{"compound": "aqueous-phase displacement of H₂O from the [TiF₂(H₂O)₄]²⁺ ion by F⁻ to form [TiF₃(H₂O)₃]⁺", "method": "DLPNO-CCSD(T)/CBS//B3LYP-D4 plus ωB97M-V/SMD solvation with no outer waters", "remark": "the same calculation in ωB97M-V/SMD missed its lab check; the method's mean absolute error on like measurements is 9.5 log units", "binding constant expressed as log10 K at 25 °C": 32.8}
{"compound": "antipolar HfO₂, orthorhombic, SG 61 (Pbca)", "system": "epitaxially strained to the (011) plane of the polar phase at +2% biaxial strain, in its own lowest-energy orientation", "method": "HSE06 on r2SCAN+rVV10 geometries", "remark": "not checked against measurements", "highest occupied energy level vs. that of the ferroelectric Pca2_1 film, aligned on the anions [eV]": -0.08, "ΔEC relative to the polar Pca21 film (aligned at the anions) [eV]": -0.24}
{"compound": "gaseous SnEt⁻", "system": "triplet, anion of: ethyltin", "method": "r2SCAN-D4//ωB97X-D3(BJ)", "remark": "the singlet is spin-contaminated, so the true gap is probably about twice this", "Eel(S = 0) − Eel(S = 1) [eV]": 0.19}
{"compound": "α-Al₂O₃", "system": "carbon incorporated on the aluminum sublattice neighboring a vacancy on the aluminum sublattice, charge -1, spin 1/2, about C1 symmetry, nucleus: C with 3 O at 1.28 to 1.29 Å, part of the defect, 2.88 Å from the atom with the most spin", "method": "DD-PBE0 on HSE06 geometries", "isotropic ¹³C hyperfine coupling constant [MHz]": 0.03, "axial component b of the carbon-13 hyperfine tensor (A∥ = a + 2b) [MHz]": 0.73, "local spin population from Voronoi analysis [electrons]": 0.000}
{"compound": "GaN", "system": "silver incorporated on the gallium sublattice, q = -2, defect density 1×10²⁰ cm⁻³, without phonon-carrier scattering, orientational average", "method": "r2SCAN + T-matrix and Boltzmann transport", "remark": "this method missed its lab check on dopants that give free carriers", "phonon thermal conductivity at 300 K with the defect's mass mismatch but unchanged force constants [W/(m K)]": 182}
{"compound": "IrSi", "space_group": "Pnma", "system": "free-standing 0.58 nm diameter [010] nanowire, 6 atoms per repeat, as Ir3Si3, 300 K, current along the wire", "method": "r2SCAN", "remark": "not checked against measurements; magnetic here, unlike the bulk, perhaps spuriously; its moments gain little, and may vanish with more k-points", "ballistic conductance at E − EF = -0.2 eV [G₀]": 2.65, "ballistic conductance at E − EF = -0.1 eV [G₀]": 2.19, "ballistic conductance at E − EF = +0.1 eV [G₀]": 1.75, "ballistic conductance at E − EF = +0.2 eV [G₀]": 2.08}
{"compound": "the gas-phase reaction In(thd) → In + thd", "system": "thd: 2,2,6,6-tetramethyl-3,5-heptanedionato", "method": "a collision-limit estimate on ωB97M(2)//PBE0-D3(BJ)", "remark": "not checked against measurements; spin-orbit coupling is treated only roughly", "upper bound on log10(k∞/s⁻¹) at 200 °C": -25.1, "upper bound on log10(k∞/s⁻¹) at 300 °C": -17.6, "upper bound on log10(k∞/s⁻¹) at 400 °C": -12.3}
{"compound": "Cd⁺ + F + 2e⁻ channel of gas-phase CdF electron ionization", "method": "CCSD(T)//ωB97X-D3(BJ)", "remark": "not checked against measurements", "thermodynamic energy threshold E_thr at 0 K [eV]": 11.40}
{"compound": "reaction Ru(Me-amd)* + O* → Ru(CH3NC(CH3)NCH2)* + OH* on Ru(10-15)", "system": "Me-amd: N,N'-dimethylacetamidinate", "method": "RPBE//rev-vdW-DF2", "E_act vs. separately adsorbed reactants [eV]": 1.44}
{"compound": "a-Ta₂O₅ (4.7 OH/nm²)", "system": "reaction Hf(NMe2)4 → HfC8H24N4(H2)* (in which the surface's O-H bond parts, with what it took from the surface in brackets; Hf(NMe2)4 = tetrakis(dimethylamido)hafnium) at a full inhibitor layer of trimethoxy(propyl)silane (bound by Si(nPr)(OMe)3 + H* → SiC5H13O2* + CH4O; 1.6 per nm²), A = 1.27 nm² per cell", "method": "optB88-vdW//r2SCAN+rVV10", "remark": "not checked against measurements; one patch of a glass that a learned potential made; the slab has a lower form; the top may be a constrained point on the way into the layer", "transition-state energy relative to the separated reactants [eV]": -0.24}
{"compound": "ZrO₂:Sc (Pca2₁, 18.8% cation-site substitution, 4.69% of O sites vacant for charge balance)", "system": "unstressed, disorder represented by a single Zr₂₆Sc₆O₆₁ quasirandom cell", "method": "r2SCAN+rVV10", "remark": "a more distorted form of the stress-free polar phase is lower", "volume per cation [Å^3]": 33.62, "mean polar displacement of the anions from their fluorite sites [Å]": 0.216}
{"compound": "gaseous SnHI2", "system": "name: hydridodiiodotin", "method": "ωB97M-V//ωB97X-D3(BJ)", "Sn 5p character of the orbital vacated on vertical ionization [%]": 37, "I 5p character of the orbital vacated on vertical ionization [%]": 36, "Sn 5s character of the orbital vacated on vertical ionization [%]": 17, "H 1s character of the orbital vacated on vertical ionization [%]": 7, "r_rms of the orbital vacated on vertical ionisation [Å]": 2.3}
{"compound": "reaction AlBr₃(C₂H₄)(g) → AlBr₂(C₂H₄)(g) + Br(g)", "method": "B2GP-PLYP-D3(BJ)//ωB97X-D3(BJ)", "remark": "not checked against measurements", "BDE(0 K) [eV]": 3.69}
{"compound": "Pt in place of one Mo atom 3.1 Å below the Si-terminated tetragonal MoSi2(112) surface", "method": "RPBE on rescaled rev-vdW-DF2 geometries", "remark": "the same calculation in rev-vdW-DF2 missed its lab check on pure metals", "E_sub (Pt replacing Mo, solid Pt and Mo as references) [eV]": 0.92, "segregation energy relative to the equivalent site 5.0 Å below the surface (negative if this site is favored) [eV]": -0.40}
{"compound": "an isolated pair of neutral V and Ru atoms", "system": "lowest electronic state found, head-on collision, by centre-of-mass energy", "method": "scalar-relativistic ωB97M-V", "remark": "not checked against measurements", "r_min(E = 1 eV) [Å]": 1.514, "r_min(E = 3 eV) [Å]": 1.462, "r_min(E = 10 eV) [Å]": 1.354, "r_min(E = 30 eV) [Å]": 1.203, "r_min(E = 100 eV) [Å]": 0.993, "r_min(E = 300 eV) [Å]": 0.795}
{"compound": "isolated Ag adatom on one pseudomorphic Ag layer grown on Pt(111)", "method": "transition-state theory on RPBE with PBEsol's prefactor", "remark": "not checked against measurements; the added element's arrangement is assumed; only a scale, as the barrier is under 3 kT", "per-path rate constant for hopping in the lowest-barrier direction at 25 °C [s⁻¹]": 2.8e+11, "per-path rate constant for hopping in the lowest-barrier direction at 100 °C [s⁻¹]": 3.8e+11, "per-path rate constant for hopping in the lowest-barrier direction at 250 °C [s⁻¹]": 5.4e+11, "per-path rate constant for hopping in the lowest-barrier direction at 400 °C [s⁻¹]": 6.6e+11}
{"compound": "an isolated pair of neutral He and Ar atoms", "system": "lowest electronic state found, relative to the separate atoms", "method": "scalar-relativistic Hartree-Fock", "remark": "the same calculation in r2SCAN missed its lab check on noble gases' repulsion below 80 eV", "E_int at R = 2 Å [eV]": 0.712, "E_int at R = 2.2 Å [eV]": 0.339, "E_int at R = 2.4 Å [eV]": 0.159, "E_int at R = 2.6 Å [eV]": 0.074, "E_int at R = 2.8 Å [eV]": 0.034}
{"compound": "bare Cu(111) substrate", "system": "ordered monolayer of the phosphonic acid C2H7O3P (R-PO(OH)2 → RPO3H* + ½ H2, R = ethyl), coverage 5.21 molecules nm⁻², 2 per surface cell", "method": "optB88-vdW on rev-vdW-DF2 geometries", "remark": "not checked against measurements; noisy by about 0.05 eV", "work function of the bare surface [eV]": 5.08}
{"compound": "one fluorine atom introduced into the amorphous W₂N structure", "system": "in one cell, at the most stable site, with nearby atoms W 2.14, W 2.29, N 2.39, W 2.51, W 2.61, W 2.70 Å away", "method": "r2SCAN", "remark": "a most stable site has a host atom moved to another place, and a lower one may have been missed; a learned potential made the glass", "q_Bader(F) [e]": -0.79, "est. partial vol. of F [Å^3]": 6.4, "largest displacement of any host atom (here N) [Å]": 2.37}
{"compound": "organosilica glass (SiCOH) with Si:CH3 = 3:1 (model composition Si₃₀C₁₀O₅₅H₃₀)", "system": "reaction Si-CH3 + HCl → Si-Cl + CH4 of one molecule with one Si-CH3 bond, 3-bond average, typical sites", "method": "r2SCAN on r2SCAN+rVV10 geometries", "remark": "barely checked against measurements; the glass is a bond-switching model; probably about 0.2 eV too low, to judge by coupled cluster on molecules", "energy of the transition state with respect to the separated reactants (free molecule and glass) [eV]": 1.96, "activation barrier ΔE‡ referenced to the molecule's most stable precursor state at the bond [eV]": 1.98}
{"compound": "TiN(111), with a full layer of F in the places of the next N versus amorphous Si3N4 with 4.3 NH2 and 4.3 NH per nm²", "system": "initial uptake of MoF6 with no inhibitor, precursor pressure at the surface 10 Pa", "method": "transition-state theory on r2SCAN+rVV10 (no better than guessing on published processes)", "remark": "this method missed its lab check on sticking probabilities; first steps on ideal surfaces, not a film's selectivity; one patch of a glass that a learned potential made; the slab has a lower form; this approach missed its lab check on selectivity", "log10 of the uptake rate on F-covered TiN over that on Si3N4 (250 °C)": 0.2}
{"compound": "La-doped, O-deficient tetragonal Hf₀.₅Zr₀.₅O₂ (P42/nmc) with La on 6.25% of cation sites and compensating vacancies on 1.56% of O sites", "system": "epitaxial constraint: polar phase (111), biaxial strain 0%, orientation of lowest energy for this phase, 1 SQS, Hf₁₅Zr₁₅La₂O₆₃", "method": "PBEsol", "remark": "not checked against measurements; the tetragonal cell is distorted, and is tetragonal only on average", "theoretical band gap (counting any defect levels) [eV]": 3.99}
{"compound": "the gas-phase reaction SiMe(NMe2)3 + H2O → Si(NMe2)3(OH) + CH4", "method": "CCSD(T)//PBE0-D3(BJ)", "remark": "not checked against measurements; the barrier from the reactants' complex may be much higher", "Δ‡H (one step, 298 K, from separated reactants) [kJ mol⁻¹]": 202.7}
{"compound": "amorphous SiBCN with 8% H (modelled as Si28B24N54C8H10)", "system": "one triplet O2 molecule, at one cell's bottleneck, in a ring of 5 Si, 4 B, 1 C and 8 N atoms, centred 1.67 Å from the nearest atom of the undisturbed glass, closest contact O to H 1.85 Å", "method": "transition-state theory on r2SCAN+rVV10", "remark": "not checked against measurements; the glass is a bond-switching model; the search can miss sites where the gas takes an electron or reacts; for the intact gas, which may also react with the glass; another electronic state may be lower; uncertain by an order of magnitude or more; a real film may be far more permeable", "log10(P in mol/m/s/Pa) for the given cell, dilute-gas regime, 200 °C": -18.5, "log10(P in mol/m/s/Pa) for the given cell, dilute-gas regime, 400 °C": -17.3}